First-principles data

According to r2SCAN+rVV10, Cl7 Cs3 Hg2 [I4/mmm] has an E_hull of 0.0 meV/atom, a cohesion energy of 2.73 eV per atom, a density ρ of 4.55 g/cm^3 and a DFT+SOC formation energy of -1.640 eV per atom.

At the r2SCAN level, VMn2Rh [P4/mmm] shows an ε″ (interband, 3 eV) of 23 and an ε″ (interband, 5 eV) of 11.

At the r2SCAN level, Bi3 Ge1 Zr5 [P63/mcm] shows a perceptual lightness L* of 75, a CIELAB a* of 2, a CIE 1976 b* coordinate of 3 and a C*_ab of 4.

According to r2SCAN, Ga5 Zr3 [Cmcm] has an elastic stiffness constant C11 of 207 GPa, an elastic stiffness constant C12 of 63.3 GPa, an elastic stiffness constant C13 of 85.7 GPa, an elastic stiffness constant C22 of 218 GPa, an elastic stiffness constant C23 of 71.1 GPa and an elastic stiffness constant C33 of 214 GPa.

At the r2SCAN level, As1 Fe1 Nb1 [Pnma] shows a Nb 4d PDOS at E_F (states/eV/Nb atom) of 0.76, a Fe 3d PDOS at E_F (states/eV/Fe atom) of 0.71, an As 4s PDOS at E_F (states/eV/As atom) of 0.014 and an As 4p PDOS at E_F (states/eV/As atom) of 0.10.

According to r2SCAN, Au1 Mn1 Pd1 Zn1 [I-4m2] has a ħω_p of 5.41 eV, a r.m.s. Fermi speed of 7.59 ×10⁵ m/s, a λ × ρ_0 of 13.6 ×10⁻¹⁶ Ω m², a plasma frequency along the direction where it is lowest of 5.33 eV, a max. plasma freq. of 5.44 eV and a ρλ product along the best axis of 13.4 ×10⁻¹⁶ Ω m².

According to r2SCAN+rVV10 shifted to the HSE06 gap, Ca2 Cl5 Cs1 [Immm] has a static index of refraction (electronic only) of 1.70, a high-frequency dielectric constant of 2.91, a RI at 589 nm of 1.73, a double refraction at long wavelengths of 0.012, a refractive-index anisotropy at 589 nm of 0.013 and an Abbe number of 49.

At the r2SCAN+U level, Ba2LaNpO6 [P21/c] shows a magnitude of the spin contribution to the neptunium magnetic moment in the presence of SOC of 1.71 μB.